{"formula": "low-cristobalite SiO2(101) (single-silanol coverage: 4.9 nm⁻²)", "case": "band of the symmetric C-H stretch of CH3 bonded to Si (3 modes per cell) at the reacting site before the step O-SiMe3* + BCl3 → O-BCl2* + SiMe3Cl (earlier: SiMe3(NMe2) binds at O-H and loses NMe2 as HNMe2), 1.6 nm² cell", "xc": "r2SCAN+rVV10", "average bond length for the stretching mode [Å]": 1.095, "axial component of the bond's Cartesian interatomic force constant [eV/Å²]": 30.0}